Computed values

Crystal, System, Theory, Remark, Lower limit of log10 of the uptake rate on TiN(100) over that on SiO2 (150 °C), Lower limit of log10 of the uptake rate on TiN(100) over that on SiO2 (250 °C), Lower limit of log10 of the uptake rate on TiN(100) over that on SiO2 (350 °C), Upper limit of log10 of the uptake rate on TiN(100) over that on SiO2 (150 °C), Upper limit of log10 of the uptake rate on TiN(100) over that on SiO2 (250 °C), Upper limit of log10 of the uptake rate on TiN(100) over that on SiO2 (350 °C)
bare TiN(100) versus amorphous SiO2 with 4.1 OH per nm², "initial uptake of bis(ethylbenzene)molybdenum after the inhibitor butanethiol (100 Pa; a full layer wherever it stays), precursor at 10 Pa", transition-state theory on optB88-vdW//r²SCAN+rVV10 (no better than guessing on published processes), "r2SCAN+rVV10 missed its lab check on sticking probabilities; first steps on ideal surfaces, not a film's selectivity; one patch of a glass that a learned potential made; the limits are for a further step that takes 1 s or no time; the slab has a lower form; this approach missed its lab check on selectivity; uptake on SiO2 is rough; uptake on TiN(100) is rough", -49.9, -39.4, -33.1, -46.7, -35.1, -27.2